When a neutral Ta antisite on the Mo site in hexagonal MoTaS₄ (space group P6̄m2) (24-site supercell) is calculated with PBE, the density of electronic states g(E) within roughly 0.4 eV on either side of the Fermi level is 0.442 states/eV per atom.